{"formula": "bare monoclinic ZrO2(-111)", "case": "surface Zr atom (bonded to 7 O, and to O of the adsorbate; 1.5 Å below the adsorbate-free surface's top heavy atom) beside intact adsorbed O3, coverage 0.75 per nm²", "xc": "r2SCAN on r2SCAN+rVV10 geometries", "Bader effective charge of zirconium in the ground state [e]": 2.64, "Zr Bader charge (core-hole state, incl. hole charge) [e]": 2.67}
{"formula": "ordered Hf0.5Zr0.5O2", "sg": "Pc, #7", "case": "La–vacancy complex (La_Hf–V_O), polar orthorhombic phase, Hf and Zr in alternate (001) planes, charge +1, on the O site with 2 Hf at 2.04 to 2.13 Å and 1 Zr at 2.17 Å, atom: Zr with 6 O at 2.02 to 2.17 Å, 2.4 Å from the defect", "xc": "r²SCAN", "ground-state partial charge on zirconium from Bader analysis [e]": 2.61, "Bader charge difference Δq of Zr (defective minus pristine crystal) [e]": -0.06}